## amorphous SiO₂ with 4.1 OH/nm², reaction O-H* + MoO2Br2 → O-MoO2Br* + HBr at a full inhibitor layer of (dimethylamino)trimethylsilane (bound by SiMe3(NMe2) + H* → SiC3H9* + C2H7N; 2.8 per nm²), 1.45 nm² periodic slab model
HSE06-D3(BJ)//r2SCAN+rVV10 results
remark: not checked against measurements; one patch of a glass that a learned potential made; the slab has a lower form
TS energy relative to separated reactants: 0.77 eV
activation barrier from the adsorbed state: 1.41 eV
change in transition-state energy on inhibition, inhibited minus uninhibited, most favourable site on each surface: 0.83 eV
reaction energy with the products still adsorbed, referenced to the separated reactants: -0.01 eV
ΔE_r for non-interacting reactants going to non-interacting products: 0.30 eV